{"formula": "K2Zn3SiAs4", "sg": "C222", "xc": "r²SCAN+rVV10", "average volume per atom [A^3/atom]": 23}
{"formula": "Tm2Ni8Be9", "sg": "R-3m", "xc": "DFT (PBE)", "average volume per atom [A^3/atom]": 11}